DFT results

According to HSE06 on r2SCAN geometries, an O atom (bonded to 1 In and 3 Zn at 1.93 to 2.11 Å) in amorphous In-Ga-Zn oxide (In:Ga:Zn = 1:1:2) (defect-free, quenched sample 6) (remark: such values missed their lab check; a learned potential made the glass) has a quadrupole coupling C_Q of ¹⁷O of -2.71 MHz.

According to r2SCAN, the Σ59 (553)[1-10] symmetric tilt grain boundary in fcc Au has a shortest Au-Au distance of 2.73 Å.